DFT results

At the MACE-MPA-0 (machine-learned potential) level, LaScO₃ (lanthanum scandate) in C2/m shows a heat of formation of -3.7 eV per atom.